First-principles data

compound, space group, case, functional, remark, result
Ge2BiNbO6, R3, on the lattice of Sn2BiNbO6, r2SCAN+rVV10, -, directional harmonic mean hole mass ⟨1/mh*⟩⁻¹ 0.781 m0
CuCdHgGaS₄, I4̄, -, DFT-r2SCAN, doubtful, directional harmonic mean hole mass ⟨1/mh*⟩⁻¹ 0.498 m0
B₂SbAs, Cm, +2% uniaxial strain along [100], DFT-PBEsol, -, "directional harmonic mean hole mass ⟨1/mh*⟩⁻¹ 0.292 m0; strain energy per atom 4.605 meV/atom; σ (uniaxial, tension positive) 4.693 GPa"
Cd3Pb2Se4Te, R3m, -, r2SCAN+rVV10, -, directional harmonic mean hole mass ⟨1/mh*⟩⁻¹ 0.344 m0
Sr₂PI, R3̄m, on the lattice of Sr2AsI, TASK, doubtful, directional harmonic mean hole mass ⟨1/mh*⟩⁻¹ 1.178 m0
strontium stannate, Imma, "+2% biaxial strain in the (100) plane, other dimensions held", mBJ, doubtful, directional harmonic mean hole mass ⟨1/mh*⟩⁻¹ 1.868 m0
zirconium manganese rhodium germanide ZrMnRhGe, F4̄3m, -, DFT-r2SCAN, -, directional harmonic mean hole mass ⟨1/mh*⟩⁻¹ 0.293 m0; polycrystalline shear modulus in the Voigt-Reuss-Hill approximation 88.90 GPa; Hill Young's modulus EH 231.9 GPa; C11 326.4 GPa; C12 133.0 GPa
CaAlCl5, C2/c, on the lattice of CaTiCl5, DFT-PBEsol, -, directional harmonic mean hole mass ⟨1/mh*⟩⁻¹ 1.978 m0
Al6GaP4As3, R3m, -, DFT-PBEsol, -, directional harmonic mean hole mass ⟨1/mh*⟩⁻¹ 0.285 m0
potassium magnesium tin silicide K₄Mg₂SnSi, Amm2, -, mBEEF, -, directional harmonic mean hole mass ⟨1/mh*⟩⁻¹ 1.095 m0
thallium tin fluoride Tl₂SnF₆, Fm3̄m, -, DFT-PBEsol, doubtful, directional harmonic mean hole mass ⟨1/mh*⟩⁻¹ 1.343 m0
scandium copper silver oxide Sc₂CuAgO₄, C2/m, at 1.5 GPa, DFT-PBEsol, -, directional harmonic mean hole mass ⟨1/mh*⟩⁻¹ 1.265 m0
Li₃MoO₃Br₃, R3, -, DFT-PBEsol, doubtful, directional harmonic mean hole mass ⟨1/mh*⟩⁻¹ 0.669 m0
osmium tetroxide, I4̄2m, at 2 GPa, MVS, doubtful, directional harmonic mean hole mass ⟨1/mh*⟩⁻¹ 4.407 m0
magnesium cadmium mercury telluride Mg₂CdHgTe₄, I4̄, "+3% biaxial strain in the (001) plane, other dimensions held", DFT-PBEsol, -, directional harmonic mean hole mass ⟨1/mh*⟩⁻¹ 0.230 m0; strain energy per atom 14.26 meV/atom; avg. in-plane stress (+ = tension) 2.160 GPa
magnesium tin oxide Mg₆SnO₈, Fm3̄m, -1.5% biaxial strain in the (001) plane, MS0, doubtful, directional harmonic mean hole mass ⟨1/mh*⟩⁻¹ 1.498 m0